Computed values

Compound, Case, Method, Remark, "Cl 2p3/2 binding energy (referenced to the vacuum level of the adsorbate-free surface, calibrated to one measured line) [eV]"
non-crystalline HfO₂ carrying 6.7 OH per nm² of surface, "Cl atom (in Cl3Zr; bonded to Zr; one of 2 alike) of the adsorbed product of the step O-H* + ZrCl4 → O-ZrCl3* + HCl, 0.84 nm⁻² coverage", r2SCAN ΔSCF on r2SCAN+rVV10 geometries, "its lab check passed, but had no case like this; one small patch, and a learned potential made the glass; the product may have lower forms", 203.04